[DFT (r2SCAN)] Cu2CdSnTe4 in I-42m: V/N = 30.3 Å^3/atom
[optPBE-vdW] C10Br8N2 in P2_1/c, at a pressure of 3 GPa: V/N = 18.1 Å^3/atom
[PBEsol+SOC] Co6PtPd in P4/mmm, +3.6% uniaxial strain along [110], other dimensions held: calculated bandgap energy = 0.00 eV
[MS0] Ir6CrTa in P4/mmm: net magnetization = 0.20 μ_B/atom